Calculated properties

gaseous SbMe, name: methylantimony by binary-encounter-Bethe (BEB) theory on G0W0 levels//ωB97X-D3(BJ) (remark: not checked against measurements) -> position of the maximum in the electron ionisation cross-section 54 eV
gaseous PCl2(NiPr2), name: dichloro(diisopropylamino)phosphine by binary-encounter-Bethe (BEB) theory on Hartree-Fock orbitals with an ωB97M-V threshold (remark: not checked against measurements) -> position of the maximum in the electron ionisation cross-section 74 eV
gaseous SiF(NMe2)3, name: tris(dimethylamino)fluorosilane by binary-encounter-Bethe (BEB) theory on G0W0 levels//ωB97X-D3(BJ) (remark: not checked against measurements) -> position of the maximum in the electron ionisation cross-section 76 eV
gaseous NHCl, name: chlorohydridonitrogen by binary-encounter-Bethe (BEB) theory on G0W0 levels//ωB97X-D3(BJ) (remark: not checked against measurements) -> position of the maximum in the electron ionisation cross-section 76 eV
gaseous CH3CO, name: acetyl radical by binary-encounter-Bethe (BEB) theory on G0W0 levels//ωB97X-D3(BJ) (remark: not checked against measurements) -> position of the maximum in the electron ionisation cross-section 84 eV
gaseous AlF3(NCMe), name: (acetonitrile)trifluoroaluminium by binary-encounter-Bethe (BEB) theory on G0W0 levels//ωB97X-D3(BJ) (remark: not checked against measurements) -> position of the maximum in the electron ionisation cross-section 98 eV
gaseous SiEt(OMe)2, name: ethyldimethoxosilicon by binary-encounter-Bethe (BEB) theory on G0W0 levels//ωB97X-D3(BJ) (remark: not checked against measurements) -> position of the maximum in the electron ionisation cross-section 76 eV
gaseous Si(OMe)3(OEt), name: ethoxytrimethoxysilane by binary-encounter-Bethe (BEB) theory on G0W0 levels//ωB97X-D3(BJ) (remark: not checked against measurements) -> position of the maximum in the electron ionisation cross-section 82 eV